(0001)-oriented β-Si3N4 with 6.0 NH2 and 6.0 NH surface species per nm², loss peak (mostly the antisymmetric N-H stretch of weakly hydrogen-bonded NH2 bonded to Si) in the infrared difference spectrum (after less before, reacting groups only, field normal to the surface, 20 cm-1 line width) of the step N-H* + Hf(NEtMe)4 → N-Hf(NEtMe)3* + HNEtMe, cell covering 1.5 square nanometres by r²SCAN+rVV10 (remark: not checked against measurements; the product may have lower forms) → infrared (IR) absorption intensity lost per simulation cell, as for one line of the same height 18 km/mol
Ir (Fm-3m), pure shear stress on the (001) plane in the [110] direction by RPBE (remark: not checked against measurements; in r2SCAN an instability sets in before the peak) → γ_eng at τ_peak 17.5 %
the aqueous cleavage of the Si-O bond of Si(CH3)(OH)2-OSiH3 (a cluster model of a low-k organosilicate) by H2F3⁻, 3 further explicit waters, etchant at 1 mol/L, associative path by ωB97M-V/SMD//B3LYP-D4 (remark: this method missed its lab check) → Gibbs free energy of association of the separated reactants into the reactant complex at 25 °C 9.3 kJ/mol, relative Gibbs energy of TS1 (Si-F bond forming and H transfer, 25 °C, separated reactants taken as zero) 51.7 kJ/mol, free energy of intermediate 1 (adduct) at 25 °C with respect to the separated reactants 28.3 kJ/mol, Gibbs free energy of the second transition state (H transfer) relative to the separated reactants at 25 °C 44.7 kJ/mol, G(INT2, adduct) − G(separated reactants) at 25 °C 44.5 kJ/mol, Gibbs free energy of the third transition state (Si–O cleavage with 2 H transfers) relative to the separated reactants at 25 °C 49.7 kJ/mol
gaseous Al(OMe), name: methoxoaluminium by binary-encounter-Bethe (BEB) theory on Hartree-Fock orbitals with an ωB97M-V threshold (remark: not checked against measurements) → electron-impact ionization rate constant (Maxwellian EEDF, T_e = 2 eV) 4.4e-16 m³/s, electron-impact ionization rate constant (Maxwellian EEDF, T_e = 3 eV) 2.8e-15 m³/s, electron-impact ionization rate constant (Maxwellian EEDF, T_e = 5 eV) 1.4e-14 m³/s, electron-impact ionization rate constant (Maxwellian EEDF, T_e = 10 eV) 6.2e-14 m³/s
low-density amorphous InGaZnO4 (4.75 g/cm³), In atom (bonded to 5 O at 2.03 to 2.30 Å), defect-free, melt-quenched sample 1 by HSE06 on r²SCAN geometries (remark: such values missed their lab check, which had only other elements; a learned potential made the glass) → nuclear quadrupole interaction constant C_Q(¹¹⁵In) -334 MHz
Ta-doped 2H-MoS2 (P63/mmc) with 4.17% of Mo sites substituted (7.7×10²⁰ cm⁻³), layered bulk, neutral dopants in a periodic supercell, undoped r2SCAN+rVV10 lattice parameters, without SOC by HSE06 on r²SCAN+rVV10 geometries (remark: not checked against measurements) → hole Fermi energy (E_v − E_F) with the acceptors replaced by host atoms and their holes compensated by jellium 0.426 eV
EI fragmentation Ir(NH2)3 + e⁻ → [NH2]⁺ + Ir(NH2)2 + 2e⁻ (gas phase) by CCSD(T)//ωB97X-D3(BJ) (remark: not checked against measurements; includes a large, rough spin-orbit shift) → 0 K thermochemical threshold energy 14.48 eV
reaction Ru(chd)(CO)3* → Ru(CO)3* + chd* on Ru(0001) precovered with 7.5 H per nm², 1.59 nm² cell, chd: 1,3-cyclohexadiene by optB88-vdW//rev-vdW-DF2 (remark: the same calculation in rev-vdW-DF2 missed its lab check on clean surfaces' barriers; DFT didn't follow the whole path; the clean surface's value is doubtful) → E_TS(covered) − E_TS(clean), both relative to the gas phase 0.28 eV
pair of neutral Ta and Ir atoms in vacuum, energy: CM frame, scattering: classical, potential: repulsive part, state: lowest found by scalar-relativistic LDA (remark: not checked against measurements) → momentum transfer cross-section σ_mt at a collision energy of 100 eV 4.99 Å², momentum transfer cross-section σ_mt at a collision energy of 300 eV 3.48 Å², momentum transfer cross-section σ_mt at a collision energy of 1000 eV 2.14 Å², momentum transfer cross-section σ_mt at a collision energy of 3000 eV 1.28 Å²
amorphous SiCN:H dielectric whose H atomic fraction is 39% (represented by Si36N22C28H54), reaction Si-H + H2S → Si-SH + H2 of one molecule with one Si-H bond, at one 1.5 Å bond picked for a low product, with the attacked Si bonded to 1 H, 1 N and 2 C, and the leaving H to 1 Si, with the molecule beside it, before it reacts by r²SCAN+rVV10 (remark: the glass is a bond-switching model) → Si–H distance (attacked atom to leaving atom) 1.50 Å, internuclear distance r between the attacked silicon and the sulfur of the attacking molecule 7.00 Å, S(molecule)–H(transferred) distance 1.34 Å, interatomic distance from the departing H to the transferring H 6.49 Å
pair of neutral In and Ir atoms in vacuum, lowest potential curve found, separated-atom asymptote set to zero by scalar-relativistic ωB97M-V (remark: not checked against measurements; lacks spin-orbit coupling, which matters here) → interaction potential at an internuclear distance of 1.1 Å 187.9 eV, interaction potential at an internuclear distance of 1.2 Å 121.4 eV, interaction potential at an internuclear distance of 1.3 Å 78.50 eV, interaction potential at an internuclear distance of 1.4 Å 50.63 eV, interaction potential at an internuclear distance of 1.5 Å 32.43 eV, interaction potential at an internuclear distance of 1.6 Å 20.41 eV
single Pb adatom on a free-standing pristine 1T-ZrS2 monolayer by RPBE on r²SCAN+rVV10 geometries (remark: the same calculation in r2SCAN+rVV10 missed its lab check; may not be converged) → binding energy at the most stable site, relative to the free atom (positive = bound) 1.99 eV, penetration transition-state energy vs. free atom 2.28 eV